Crystal & System & Theory & Remark & E(+2/+1) − Ev, m-HfO2 [eV] & E(+1/0) − Ev, m-HfO2 [eV] & E(0/-1) − Ev, m-HfO2 [eV] \\
\hline
O interstitial near the m-HfO2(001)/a-SiO2 interface & 6.3 Å into the monoclinic HfO2 from interface 1, bonded to 3 Hf + 1 O at charge +2, bonded to 3 Hf at charge -2 & r2SCAN & one site in one model; a metastable level in HSE06; the same calculation in HSE06 missed its lab check & 0.78 & 0.52 & 1.62 \\